strontium nickel rhenium oxide Sr2NiReO6 (Fm-3m, No. 225) / GGA-PBEsol / spin polarisation of the electronic states near the Fermi level: 47.65 %
ordered AlSe0.5S0.5 (P-6m2, No. 187), on the lattice of Ga2SeS / PBE0@PBE / calculated Eg: 2.4 eV